DFT results

One impact of a neutral 25 eV Ar atom on bare amorphous InGaZnO4 (incident along the normal, on a line that passes 0.86 Å from O 2.0 Å below the top and 1.02 Å from Zn 2.0 Å below the top, slab at 0 K, depths below the host's highest atom, negative above it) was studied in r2SCAN molecular dynamics (remark: one trajectory, not a mean; a learned potential made the glass), where its increase in potential energy at t = 70.7 fs equals 11.28 eV, its increase in potential energy at t = 88.7 fs equals 11.35 eV, its increase in potential energy at t = 106.7 fs equals 13.14 eV, its increase in potential energy at t = 124.7 fs equals 13.71 eV, its increase in potential energy at t = 142.5 fs equals 12.82 eV and its increase in potential energy at t = 184.5 fs equals 13.19 eV. Within r2SCAN molecular dynamics, one impact of a neutral 15 eV Ar atom on rearranged form of amorphous Al2O3 with F (incident along the normal, aimed at a point 0.1 Å from the middle of the widest gap between the top atoms, on a line that passes 0.39 Å from Al 1.4 Å below the top and 1.55 Å from O 0.9 Å below the top, slab at 0 K, depths below the host's highest atom, negative above it) (remark: one trajectory, not a mean; a learned potential made the glass) is found to have an increase in potential energy at t = 1.3 fs of -0.03 eV, an increase in potential energy at t = 8.9 fs of -0.02 eV, an increase in potential energy at t = 16.6 fs of 0.38 eV, an increase in potential energy at t = 24.5 fs of 3.08 eV, an increase in potential energy at t = 32.4 fs of 9.17 eV and an increase in potential energy at t = 44.8 fs of 6.38 eV.